Simulation summary

[G₀W₀@r2SCAN + r2SCAN relaxation energies] hexagonal La2O3 (P-3m1, #164), Nb_La defect (remark: less sure for a partly filled d or f shell; r2SCAN misplaces the host's 4f levels; a charge may not be stable; the host's gap may be too narrow; not converged with the cell's size; not checked against measurements): transition level above valence band (+1/0) = 4.36 eV, transition level above valence band (0/-1) = 4.62 eV
[dielectric-dependent range-separated hybrid r2SCAN] interstitial silicon within the layer of free-standing single-layer 2H-WSe2: most stable charge with Fermi level in mid gap = 0.00 e, highest stable charge = 1 e, lowest stable charge = 0.00 e
[PBEsol ΔSCF on r2SCAN+rVV10 geometries] bare cubic TaN(100), distorted, C atom (in C3H9Si; bonded to 3 H and Si; C-Si 1.92 Å) of reacted SiMe3Cl (split into C3H9Si (on Ta) and Cl (on Ta)), coverage 0.65 per nm² (remark: not checked against measurements; the thin slab distorts; the surface is metastable, as it has a lower form; the slab is probably too thin, so it may be 0.4 eV off; other products may be lower): core-level C 1s binding-energy shift (relative to C bonded to 3 H and Si in gaseous SiMe3Cl, after adding the adsorbate-free surface's work function) = -2.44 eV
[HSE06-D3(BJ)//r2SCAN+rVV10] H-covered silicon (001) surface with 2×1 periodicity, apart from the reaction site, containing one C atom in the nearest like top-layer site not bonded to the reaction site, reaction Cl* + H* → HCl(g) (recombinative desorption) at neighbouring atoms of two dimers in one row (Si-Cl and Si-H), lateral cell area of 2.36 nm² (remark: not checked against measurements): reaction energy (to the separated products) = 3.12 eV, reaction energy (to the adsorbed products, before desorption) = 2.87 eV, desorption energy of the gaseous product = 0.25 eV
[r2SCAN + Landauer transport] interstitial N at the asymmetric 70° grain boundary (10 -6 -4 1)/(8 -6 -2 -9) in hcp Ru, site ranked 2 of 130 from the most stable by a learned potential, 0.99 solute atoms per nm² (remark: this method missed its lab check on pure metals' clean boundaries): specific resistance added to the clean boundary's = 0.007 fΩ m², specific resistance = 0.767 fΩ m², mean electron reflection probability (incident from the (10 -6 -4 1) grain) = 51.9 %, mean electron reflection probability (incident from the (8 -6 -2 -9) grain) = 57.6 %, Landauer conductance per area = 0.7141 ×10¹⁵ S/m²
[r2SCAN+rVV10] hydroxylated monoclinic HfO2(-111), with 2.3 terminal OH, 2.3 bridging OH and 2.3 H2O per nm², etch step *Hf + *OH + HI(g) → *Hf-I + H2O(g) (HI turning OH into H2O), 1.31 nm² cell: zero-point correction to the reaction energy (from the separated reactants to the separated products) = 0.05 eV
[transition-state theory with Eckart tunneling on ωB97M-V//ωB97X-D3(BJ)] the gas-phase protolysis Rh(MeCp)(chd) + HCl → Rh(chd)Cl + MeCpH, MeCpH: 1-methylcyclopentadiene, chd: 1,3-cyclohexadiene (remark: this method missed its lab check on rates): log10 of the reaction probability per collision (100 °C, high-pressure limit) = -17.2, log10 of the reaction probability per collision (200 °C, high-pressure limit) = -14.5, log10 of the reaction probability per collision (300 °C, high-pressure limit) = -12.8, log10 of the reaction probability per collision (400 °C, high-pressure limit) = -11.5
[scalar-relativistic r2SCAN] isolated neutral He–Ar atom pair, stationary He atom bombarded by Ar at the stated lab energy, classical treatment, repulsive wall only, lowest state found (remark: this method missed its lab check on noble gases' repulsion below 80 eV): nuclear stopping cross section (at 1098 eV) = 232 eV Å², nuclear stopping cross section (at 3294 eV) = 308 eV Å², nuclear stopping cross section (at 10981 eV) = 346 eV Å², nuclear stopping cross section (at 32942 eV) = 301 eV Å²
[harmonic transition-state theory on r2SCAN+rVV10//rev-vdW-DF2] elementary step MoO2F2* + H* → MoO2F* + HF* on Mo(110) (remark: the same calculation in rev-vdW-DF2 missed its lab check on barriers; only an estimate, as no saddle converged): log10 of the forward rate constant in s⁻¹ (200 °C, per site at unit coverages) = -6.3, log10 of the forward rate constant in s⁻¹ (300 °C, per site at unit coverages) = -2.6, log10 of the forward rate constant in s⁻¹ (400 °C, per site at unit coverages) = 0.1, log10 of the backward rate constant in s⁻¹ (300 °C, per site at unit coverages) = 9.1
[rev-vdW-DF2//r2SCAN+rVV10] RuAl (110) surface, bare before adsorption, with 23.9 × 10¹⁴ F atoms/cm² adsorbed, removal of one surface atom as RuF5(g), A = 1.00 nm² per surface cell (remark: not checked against measurements; a rebuilt layer, which a real surface needn't reach; an upper bound; r2SCAN+rVV10's magnetism here may be an artefact): removal energy (at the easiest site found, with any ligands taken from the surface) = 11.61 eV
[ωB97M-V without VV10//ωB97X-D3(BJ)] gaseous SnH3I, name: trihydridoiodotin (remark: not checked against measurements): mean static electronic polarizability = 11.4 Å³
[HSE06 on r2SCAN geometries] amorphous mixed oxide of indium, gallium and zinc in the atomic proportions 2:1:1, O atom (bonded to 3 In and 1 Ga; 2.48 Å from the defect) at an O vacancy holding one H (charge -1; as H on metal; the missing O was bonded to 3 In and 1 Zn; nearest metals Ga at 1.6 Å, In at 1.7 Å, In at 2.4 Å, Zn at 3.0 Å and In at 3.6 Å) (remark: such values missed their lab check; a learned potential made the glass; metals trap two of the electrons, and in HSE06 such forms are almost never as stable as charge +1): quadrupole coupling C_Q of ¹⁷O = 3.63 MHz
[rev-vdW-DF2 on r2SCAN+rVV10 geometries] amorphous phase of GeS2, reaction Ge-S + H2O → Ge-OH + H-S of one molecule with one Ge-S bond, for cleavage of one 2.15 Å bond selected for a low transition-state energy, where the attacked Ge has 3 S neighbors and the departing S has 2 Ge neighbors, with an Ge–S–Ge angle of 105° (remark: not checked against measurements; a learned potential made the glass): energy of the molecule beside the bond before it reacts (relative to the free gas and the empty glass) = -1.22 eV
[HISS] undercoordinated Si atom with three Si neighbours near the interface of a ZrO2/SiO2 stack on Si(001), 0.7 Å into the silicon from its lower (001) interface with SiO2 (interface 4) (remark: one site in one model; shallow levels aren't counted): stable charge with the Fermi level at the VBM of Si = 1 e, stable charge with the Fermi level at the CBM of Si = -1 e
[DFT-PBEsol] Si solute at the Σ13 (320)/[001] symmetrical tilt grain boundary of fcc Cu, area per solute atom of 0.69 nm² (remark: the same calculation in r2SCAN missed its lab check): segregation energy from a substitutional site in bulk Cu (negative if bound) (most stable site) = -0.31 eV
[transition-state theory on rev-vdW-DF2//r2SCAN+rVV10] hydroxylated monoclinic ZrO2(-111), with 4.5 bridging OH per nm², H2 adsorbed on a full inhibitor layer of butylphosphonic acid (bound by BuPO3H2 + OH* → PC4H10O3* + H2O; 4.5 per nm²), 1.33 nm² cell (remark: r2SCAN+rVV10 missed its lab check on layers' densities and losses; the reference surface relaxed to a lower form): log10 of the rate constant of molecular desorption in s⁻¹ (150 °C) = 11.9, log10 of the rate constant of molecular desorption in s⁻¹ (250 °C) = 11.8, log10 of the rate constant of molecular desorption in s⁻¹ (350 °C) = 11.8, log10 of the rate constant of molecular desorption in s⁻¹ (450 °C) = 11.7
[HSE06 (relaxed in HSE06)] one N atom replacing one O atom in amorphous In-Ga-Zn oxide (In:Ga:Zn atomic ratio 1:1:2), O site, original bond lengths 1.88 Å (Ga) and 2.02, 2.07, 2.08 Å (Zn), Fermi energy at the CBM, relative to ½N2 and ½O2 (remark: a learned potential made the glass; not checked against measurements, and a related check on crystals missed; one site in one model; may include the glass's own relaxation; includes a lasting rearrangement of the glass): formation energy (charge -1) = 3.04 eV
[r2SCAN-D4/SMD//B3LYP-D4 with no outer waters] aqueous conversion of [Zr(C3H3O4)(OH)(H2O)5]²⁺ (dodecahedral, singlet, ligand bound by 2 carboxyl O, protonated at carboxyl O) to [Zr(C3H3O4)(OH)(H2O)5]²⁺ (capped octahedral, singlet, ligand bound by 1 carboxyl O, protonated at carboxyl O), ligand, in any protonation state: malonate (remark: not checked against measurements): standard Gibbs energy change at 25 °C = 5.7 kJ/mol
[RPBE//r2SCAN+rVV10] otherwise clean silicon(001)-2×1 with one arsenic atom in the nearest like top site not bonded to the site, reaction H* + H* → H2(g) (recombinative desorption) at the two atoms of one dimer (Si-H and Si-H), lateral cell area of 2.36 nm² (remark: r2SCAN+rVV10 missed its lab check on barriers): activation barrier = 2.43 eV, reverse barrier (from the adsorbed products) = 0.69 eV
[optB88-vdW//r2SCAN+rVV10] amorphous Si3N4 with 4.3×10¹⁴ cm⁻² NH2 and 4.3×10¹⁴ cm⁻² NH, reaction [C5H7O2]* + Ru(EtCp)(NC4H4) → EtCp* + [C5H7O2]Ru(NC4H4) (Ru(EtCp)(NC4H4) = (ethylcyclopentadienyl)(pyrrolyl)ruthenium) at a full inhibitor layer of acetylacetone (enol) (bound by Hacac + NH2* → C5H7O2* + NH3; 3.4 per nm²), slab cell with a surface area of 1.16 nm² (remark: not checked against measurements; from a constrained structure, not a true saddle; its edge-sharing tetrahedra may be unusually reactive; one patch of a glass that a learned potential made; the slab has a lower form): transition-state energy (relative to the separated reactants) = 6.31 eV, activation barrier (from the adsorbed state) = 7.21 eV
[LAK on r2SCAN geometries] amorphous In-Ga-Zn oxide (In:Ga:Zn = 1:1:4), Zn atom (neighbours O at 1.90, 1.93 and 2.01 Å; nearest metal Zn at 2.75 Å; 1.76 Å from the defect) at an O vacancy (charge +1; the missing O was bonded to 1 In and 2 Zn; nearest metals Zn at 1.8 Å, In at 1.9 Å, Zn at 1.9 Å, Zn at 2.9 Å and In at 3.0 Å) (remark: not checked against measurements; a learned potential made the glass; the isotropic part lacks core polarization; this form is never the stable one in HSE06): isotropic ⁶⁷Zn hyperfine coupling = 77.0 MHz, principal ⁶⁷Zn hyperfine value (smallest in size) = 67.0 MHz, principal ⁶⁷Zn hyperfine value (middle in size) = 69.0 MHz, principal ⁶⁷Zn hyperfine value (largest in size) = 95.0 MHz
[HSE06 on r2SCAN geometries] amorphous mixed oxide of indium, gallium and zinc in the atomic proportions 1:3:2, O atom (bonded to 2 Ga and 1 Zn at 1.85 to 1.93 Å), pristine structure from quench run 5 (remark: such values missed their lab check; a learned potential made the glass): quadrupole coupling C_Q of ¹⁷O = 6.13 MHz
[RPBE//r2SCAN+rVV10] Si(100)-(2×1):H (one H on each dimer atom) with 3.4 H per nm² replaced by F, A = 1.18 nm² per surface cell (remark: r2SCAN+rVV10 missed its lab check on level shifts): shift of the vacuum level from the unmodified surface (against the potential deep in the slab) = 0.73 eV
[HSE06 on r2SCAN+rVV10 geometries] antiparallel bilayer HfSe2 with AbC AcB stacking, ε_biaxial = -4%, registry given bottom first, anions in caps (remark: not checked against measurements): calculated band gap = 0.6 eV
[DFT (r2SCAN)] InGaZnO4 (amorphous, quench rate = 3 K/ps), O atom (bonded to 1 In and 2 Ga; 2.77 Å from the defect) at an O vacancy (charge 0; the missing O was bonded to 2 In and 1 Ga; nearest metals Ga at 1.6 Å, In at 1.8 Å, In at 2.4 Å, Ga at 3.3 Å and Zn at 3.4 Å) (remark: not checked against measurements; a learned potential made the glass; with the core hole its sign may differ): initial-state O 1s binding-energy shift (relative to its element's mean in the defect-free film) = -0.51 eV, initial-state O 1s binding-energy shift (relative to the same atom without the defect) = -0.06 eV
[r2SCAN+rVV10//rev-vdW-DF2] reaction of adsorbed RhF6 with adsorbed BH2 to form adsorbed RhF5 and BH2F on Rh(111) (remark: the same calculation in rev-vdW-DF2 missed its lab check; the energy of spin polarization is rev-vdW-DF2's; the slab's lower magnetic state isn't used; further bonds break past the saddle): activation barrier from the separately adsorbed reactants = 0.42 eV
[DFT (r2SCAN)] In-Zn-O in the amorphous phase (In:Zn at. ratio 1:3), O atom (bonded to 1 In and 3 Zn; 3.50 Å from the defect) at an O vacancy (charge 0; the missing O was bonded to 2 In and 2 Zn; nearest metals Zn at 1.6 Å, In at 2.0 Å, Zn at 2.2 Å, In at 2.6 Å and Zn at 2.7 Å) (remark: not checked against measurements; a learned potential made the glass; it may ionize in a larger cell; with the core hole its sign may differ): initial-state O 1s binding-energy shift (relative to its element's mean in the defect-free film) = -0.14 eV, initial-state O 1s binding-energy shift (relative to the same atom without the defect) = -0.05 eV
[HSE06 on r2SCAN+rVV10 geometries] wz-AlN:Mg,Si with 8.33% Mg and 8.33% Si as percentages of all cation sites, no applied stress, one quasirandom Al40Mg4Si4N48 supercell, lowest-energy route found for polarity inversion of 48 f.u., path unconstrained (remark: not checked against measurements): switching barrier = 83.2 meV per formula unit
[transition-state theory on RPBE//r2SCAN+rVV10] α-cristobalite SiO2(101) with 4.9 single silanols per nm², etch step (*CH2)(*O)2SiF + HF(g) → (*CH2)(*O)SiF2 + *OH (HF breaking the Si-O back bond; CH2 in place of one of the site's O neighbours), 1.63 nm² cell (remark: r2SCAN+rVV10 missed its lab check on barriers): log10 of the rate of crossing the barrier in s⁻¹ (from the gas at 1 Torr, per free site, 250 °C) = -9.8, log10 of the rate of crossing the barrier in s⁻¹ (from the gas at 1 Torr, per free site, 600 °C) = -4.9, log10 of the rate constant of crossing the barrier in s⁻¹ (from the adsorbed state, 25 °C) = -15.1, log10 of the rate constant of crossing the barrier in s⁻¹ (from the adsorbed state, 250 °C) = -3.2, log10 of the rate constant of crossing the barrier in s⁻¹ (from the adsorbed state, 600 °C) = 3.1
[hybrid DFT (HSE06)] B2 NiAl (Pm-3m) (remark: not checked against measurements): product ρλ of resistivity and mean free path (constant mean free path) = 7.26 ×10⁻¹⁶ Ω m²
[HSE06 (partly with r2SCAN force constants) + T-matrix and Boltzmann transport] cubic AlP, Co_Al defect, q = -1, S = 3/2, without phonon–carrier scattering, n_def = 1×10²⁰ cm⁻³ (remark: the same calculation in r2SCAN missed its lab check on dopants that give free carriers; the defect's scattering is probably a little low; leaves out scattering by the defect's spin or reorientation): reduction of the lattice thermal conductivity at 300 K = 39 %, added thermal resistivity at 300 K = 6.0 m K/kW
[HSE06 on r2SCAN geometries] Ga-Zn-O in the amorphous phase (Ga:Zn at. ratio 5:1), Ga atom (neighbours O at 1.84, 1.84 and 1.94 Å; nearest metal Ga at 3.01 Å; 1.75 Å from the defect) with the most spin in its sphere at an O vacancy (charge +1; the missing O was bonded to 3 Ga; nearest metals Ga at 1.8 Å, Ga at 1.9 Å, Ga at 2.9 Å, Zn at 3.7 Å and Ga at 3.7 Å) (remark: not checked against measurements; a learned potential made the glass; this method's Ga and In couplings were 30 to 70% too small in two measured radicals; the isotropic part lacks core polarization; this form is never the stable one in HSE06): isotropic ⁶⁹Ga hyperfine coupling = 3165 MHz, principal ⁶⁹Ga hyperfine value (smallest in size) = 3087 MHz, principal ⁶⁹Ga hyperfine value (middle in size) = 3087 MHz, principal ⁶⁹Ga hyperfine value (largest in size) = 3321 MHz